Computed values

amorphous phase of InGaZnO4 (3 K/ps quench), Ga atom (bonded to 4 O; 2.51 Å from the defect) at interstitial H (charge -1; as a hydroxyl; nearest metals Ga at 2.3 Å, Ga at 2.5 Å, In at 2.7 Å, In at 2.9 Å and Ga at 2.9 Å) by r2SCAN (remark: such values missed their lab check; a learned potential made the glass; it may ionize in a larger cell; metals trap two of the electrons, and in HSE06 such forms are almost never as stable as charge +1; includes a lasting rearrangement of the glass) → ⁷¹Ga C_Q -16.8 MHz, EFG asymmetry parameter η 0.35